Simulation summary

According to ωB97M-V/SMD//B3LYP-D4, the intermediate in the aqueous cleavage of the Ge-O bond of Ge(GeH3)2(OH)-OGeH3 (a cluster model of germanium's native oxide) by OH⁻ (3 further explicit waters, etchant at 1 mol/L, associative path; at this point: adduct) has a WBI(Ge–O_leaving) of 0.43, an IAO atomic charge at the Ge centre of 0.94 e and an IAO charge on the leaving O of -0.92 e.

At the ωB97M-V/SMD//B3LYP-D4 level, TS2 (aqueous Ge–O cleavage by HF2⁻, Ge(OH)-OGeOH cluster model of GeO) (3 further explicit waters, etchant at 1 mol/L, associative path; at this point: H transfer) shows a WBI(Ge–O_leaving) of 0.56, an IAO atomic charge at the Ge centre of 0.84 e and an IAO charge on the leaving O of -0.82 e.

At the ωB97M-V/SMD//B3LYP-D4 level, the first transition state in the aqueous cleavage of the Ge-O bond of Ge(OH)3-OSiH3 (a cluster model of SiGe's oxide) by F⁻ (1 further explicit water, etchant at 1 mol/L, associative path; at this point: Ge-F forms) shows a WBI(Ge–O_leaving) of 0.71, an IAO atomic charge at the Ge centre of 1.76 e, an IAO charge on the leaving O of -0.99 e and a Wiberg bond index (WBI) for the incipient Ge–F bond of 0.11.

At the ωB97M-V/SMD//B3LYP-D4 level, the first intermediate in the aqueous cleavage of the Ge-O bond of GeF3-OSi(OH)3 (a cluster model of a silicate of Ge) by water (3 further explicit waters, in pure water, associative path; at this point: adduct) shows a WBI(Ge–O_leaving) of 0.73, an IAO atomic charge at the Ge centre of 1.91 e and an IAO charge on the leaving O of -0.98 e.

According to ωB97M-V/SMD//B3LYP-D4, the second intermediate in the aqueous cleavage of the Ge-O bond of Ge(OH)3-OSiH3 (a cluster model of SiGe's oxide) by H3PO4 (1 further explicit water, etchant at 1 mol/L, associative path; at this point: adduct) has a WBI(Ge–O_leaving) of 0.36, an IAO atomic charge at the Ge centre of 1.74 e and an IAO charge on the leaving O of -0.82 e.